Computed values

crystal	space group	functional	result
Eu2Ti2O7 pyrochlore	-	r2SCAN	G 103 GPa; Young's modulus (Y) 261 GPa
MgZrO3	R3c	HSE06	calculated minimum direct band gap 6.46 eV
stannite-type CuZn2GaSe4	-	r2SCAN+rVV10	formation energy -0.7 eV/atom
double perovskite Sr2LaBiO6	-	r2SCAN+rVV10	G 54 GPa; Young's modulus (Y) 141 GPa